Q: What does B3LYP give for PbMg5TeSSe4 in #8 (remark: doubtful: it includes the strain energy of another functional's geometry)?
A: The mixing energy relative to PbMg5S2Se4 and PbMg5Te2Se4 in the Cm structure is 14.98 meV/atom.